Computed values

compound  system  method  remark  electronic energy of the quartet relative to the doublet [eV]
gaseous RuCpMe⁻  doublet, anion of: (cyclopentadienyl)(methyl)ruthenium  ωB97M-V//ωB97X-D3(BJ)  a ground state's spin is unsure  0.05